{"formula": "BaSrW2O8", "sg": "I-4", "xc": "LDA", "alloy formation enthalpy from the I41/a parent compounds BaWO4 and SrWO4 [meV/atom]": 9.111, "highest Γ-point phonon frequency of the simulation cell [cm^-1]": 935.5}